Q: What does r2SCAN ΔSCF on r2SCAN+rVV10 geometries give for a surface Mo atom (bonded to 10 Mo, and to F and C of the adsorbate; level with the adsorbate-free surface's top heavy atom) beside intact adsorbed hexafluorobutadiene on clean Mo(110) surface (coverage 0.89 per nm²) (remark: its lab check passed, but had no case like this; at best metastable, as a reacted form is lower)?
A: The Mo 3d5/2 core-level binding energy relative to E_F (calibrated against one experimental peak) is 227.83 eV, the ΔE_B(Mo 3d5/2) relative to the substrate line is -0.07 eV, the ΔBE_initial(Mo 3d5/2) vs. substrate peak is 0.10 eV and the final-state term of ΔE_B(Mo 3d5/2) relative to the substrate peak is -0.17 eV.